DFT-r2SCAN predicts that monoclinic AlB2LuO6 (space group C2) has a D_calc of 5.42 g/cm^3, a ΔE vs. competing phases of 63 meV per atom and a cohesive energy (E_coh) of 6.83 eV/atom.
DFT-r2SCAN gives hexagonal CdF6HgSr (space group P-6) a D_calc of 7.33 g/cm^3, a ΔE vs. competing phases of 27 meV per atom and a cohesive energy (E_coh) of 3.71 eV/atom.
DFT-PBE gives orthorhombic Ba2CaH2Pb (space group Cmcm) a D_calc of 4.83 g/cm^3, a ΔE vs. competing phases of 25 meV per atom and a cohesive energy (E_coh) of 2.73 eV/atom.
r²SCAN+rVV10 predicts that Cs2SiF6 (space group Fm-3m) has a D_calc of 4.02 g/cm^3, a ΔE vs. competing phases of -83 meV per atom and a cohesive energy (E_coh) of 4.77 eV/atom.
DFT-PBE predicts that trirutile-type F6FeLiMg (space group P42nm) has a D_calc of 3.26 g/cm^3, a ΔE vs. competing phases of 10 meV per atom and a cohesive energy (E_coh) of 4.47 eV/atom.
DFT-r2SCAN predicts that LiHS (space group Cmc21) has a D_calc of 1.45 g/cm^3 and a cohesive energy (E_coh) of 3.09 eV/atom. In the lab, LiHS (P42/mmc) shows a density of 1.38 g/cm³.
DFT-r2SCAN gives tetragonal Cu2SiZn (space group I4/mmm) (ISPIN = 1) a D_calc of 7.35 g/cm^3, a cohesive energy (E_coh) of 3.43 eV/atom and a DOS at EF of 0.34 per eV per atom.
DFT-PBE predicts that hexagonal CsKNaSb (space group P-6m2) has a D_calc of 2.30 g/cm^3, a ΔE vs. competing phases of 98 meV per atom and a cohesive energy (E_coh) of 1.67 eV/atom.
r²SCAN+U gives cryolite-type F6Na3Ti a D_calc of 3.04 g/cm^3 and a ΔE vs. competing phases of -18 meV per atom.
DFT-r2SCAN gives LiCaAlF6 (space group P-31c) a D_calc of 3.00 g/cm^3, a ΔE vs. competing phases of -19 meV per atom and a cohesive energy (E_coh) of 5.26 eV/atom. Measurements on it find a density of 2.94 g/cm³ (colquiriite, measured specific gravity).
DFT-r2SCAN predicts that Si2As2Te (space group Cc) has a D_calc of 4.42 g/cm^3, a ΔE vs. competing phases of 82 meV per atom and a cohesive energy (E_coh) of 3.50 eV/atom.
r²SCAN+rVV10 gives tetragonal AlBaGaTe4 (space group P4/nbm) a D_calc of 5.08 g/cm^3, a ΔE vs. competing phases of 0 meV per atom and a cohesive energy (E_coh) of 3.71 eV/atom.